DFT results

HSE06, on the structure from r2SCAN, of the electrons alone, at long wavelengths predicts that NaSc(SeO3)2 [Pnma] has a birefringence Δn calculated with HSE06 of 0.111 and a refractive index n (HSE06) of 1.761.